- clean (0001) surface of cobalt, surface Co atom (bonded to 9 Co, and to O of the adsorbate; 0.1 Å above the adsorbate-free surface's top heavy atom; one of 3 alike) beside intact adsorbed O2, coverage 1.19 per nm²: r2SCAN on r2SCAN+rVV10 geometries (remark: at best metastable, as a reacted form is lower) ground-state QTAIM charge of Co 0.22 e, atoms-in-molecules (AIM) charge on Co with the core vacancy present and its charge counted 0.08 e, ground-state μ_spin(Co) 1.89 Bohr magnetons, site-resolved Co spin moment after core-hole creation 0.58 Bohr magnetons, initial-state ΔBE(Co 2p3/2) range across like atoms (max − min) 0.24 eV